{"compound": "TiRuAs", "space_group": "Ima2", "method": "r2SCAN", "average Bader volume of Ti [Å³]": 10.0, "average Bader volume of Ru [Å³]": 16.9, "average Bader volume of As [Å³]": 17.6}
{"compound": "Ba4GeAs4", "space_group": "P-43n, cubic", "method": "r2SCAN+rVV10", "average Bader volume of Ba [Å³]": 29.8, "average Bader volume of Ge [Å³]": 17.3, "average Bader volume of As [Å³]": 41.1}
{"compound": "AgAuS3", "space_group": "P21/c, monoclinic", "method": "r2SCAN", "average Bader volume of Ag [Å³]": 20.8, "average Bader volume of Au [Å³]": 26.0, "average Bader volume of S [Å³]": 22.0}
{"compound": "K2LaNb6Cl18", "space_group": "R-3, rhombohedral", "method": "r2SCAN", "average Bader volume of K [Å³]": 23.5, "average Bader volume of La [Å³]": 21.1, "average Bader volume of Nb [Å³]": 14.0, "average Bader volume of Cl [Å³]": 28.5}